F6HgPb [R-3]
functional: DD-r²SCANH
calculated direct band gap: 5.167 eV

CaZnGe [P63/mmc]
functional: DFT-PBEsol
remark: doubtful
ab-plane electron-phonon resistivity at 300 K: 50.48 uOhm cm
phonon-induced electrical resistivity in the c direction at 300 K: 212.1 uOhm cm
λ_ep: 0.219
electronic MFP λ_e (T = 300 K): 21.40 nm

Ge2NY4 [I4/mmm]
functional: DFT-PBEsol
elastic modulus C33: 160.0 GPa
elastic modulus C44: 34.58 GPa
Poisson's ratio (Hill): 0.264
polycrystalline longitudinal elastic wave velocity v_l: 5.308 km/s
S-wave velocity of the polycrystalline material: 3.006 km/s
Debye temperature Θ_D from the average sound velocity: 354.1 K

N5Ta2TiV2 [P3m1]
functional: DFT-r2SCAN
calculated density: 9.950 g/cm^3
avg. NN distance r_NN: 2.124 Å
cell length a: 2.859 Å
unit-cell edge length c: 13.71 Å
mean distance between the titanium site and the 6 closest atoms: 2.150 Å

BaIn2Sc [P4/mmm]
functional: PET-OMAD-S (machine-learned potential)
ΔH_f: -0.4 eV atom⁻¹

GaIn3Se4 [Cmcm]
functional: DFT-PBEsol
cell volume per atom: 26 A^3/atom

Au2PtY [P4/mmm]
functional: PET-OMAD-S (machine-learned potential)
minimum optical phonon frequency ω_min at the Γ point (imaginary modes negative): 86.77 cm⁻¹

Nb2V3Fe [R-3m]
functional: SevenNet-l3i5 (machine-learned potential)
ΔH_f: -0.2 eV atom⁻¹